Simulation summary

According to DFT (r2SCAN), Mo substituting for Ta in Ta2Mn3Ge (space group R-3m) (1 in 8) has an energy of substitution of 0.6 eV.
At the r2SCAN+rVV10 level, Ni substituting for Al (site 1 of 3) in AgAl5 (space group P-3m1) (1 in 20) shows an energy of substitution of -0.8 eV.
At the DFT (r2SCAN) level, a substitutional phosphorus impurity at the tin site in GeSi₅C₅Sn (space group Pm) (substitution level 1/4) shows an energy of substitution of -0.7 eV.
At the r2SCAN+SOC level, a substitutional phosphorus impurity at the selenium site (site 5 of 5) in Hg₆SSe₅ (space group P1) (substitution level 1/10) (remark: doubtful: it includes the strain energy of another functional's geometry) shows an energy of substitution of 1.2 eV.
According to hybrid DFT (HSE06), a substitutional sulfur impurity at the selenium site (site 1 of 2) in Pd₃CuSe₆ (space group R3) (substitution level 1/24) has an energy of substitution of 0.2 eV.
At the vdW-DF-C09 level, a substitutional indium impurity at the germanium site in Ge₃P₄ (space group P-43m) (substitution level 1/24) (remark: doubtful: it includes the strain energy of another functional's geometry) shows an energy of substitution of 0.5 eV.
According to r2SCAN+rVV10, a substitutional lead impurity at the palladium site in TiPd₂ (space group I4/mmm) (substitution level 1/18) has an energy of substitution of 0.5 eV.
At the r2SCAN+SOC level, a substitutional rhodium impurity at the platinum site in Pt₂CuAl (space group P4/mmm) (substitution level 1/16) (remark: doubtful: it includes the strain energy of another functional's geometry) shows an energy of substitution of 0.3 eV.
According to r2SCAN+D3(BJ), a substitutional bromine impurity at the chlorine site (2-fold site) in H₄CdCN₂OCl₂ (space group P-1) (substitution level 1/8) has an energy of substitution of 0.3 eV.
At the PET-OMAD-S (machine-learned potential) level, a substitutional germanium impurity at the silicon site (9-fold site) in BaRh₆Si₄ (space group P-6m2) (substitution level 1/12) shows an energy of substitution of 1.0 eV.
At the DFT (PBEsol) level, V substituting for Nb (site 2 of 2) in Ta2Nb3CN4 (space group P-6m2) (1 in 12) shows an energy of substitution of 0.4 eV.
At the hybrid DFT (HSE06) level, a substitutional gallium impurity at the aluminum site (next to 8 Al and 4 Ti) in TiTaAl₄ (space group I-4m2) (substitution level 1/16) (remark: doubtful: it includes the strain energy of another functional's geometry) shows an energy of substitution of 0.0 eV.
According to SevenNet-0 (machine-learned potential), Br substituting for Te in Sr2OTe (space group Cmcm) (1 in 8) has an energy of substitution of -0.8 eV.
At the PET-OMat-S (machine-learned potential) level, C substituting for N (site 2 of 5) in In3Ga3N5As (space group P3m1) (1 in 20) shows an energy of substitution of 2.2 eV.
At the DFT (LDA) level, Zr substituting for Bi in Ca2BiAsO6 (space group Cmc21) (1 in 4) (remark: doubtful: it includes the strain energy of another functional's geometry) shows an energy of substitution of -5.4 eV.
At the DFT (LDA) level, a substitutional gallium impurity at the aluminum site in Sc₆Al₂N (space group Fm-3m) (substitution level 1/8) (remark: doubtful: it includes the strain energy of another functional's geometry) shows an energy of substitution of -0.4 eV.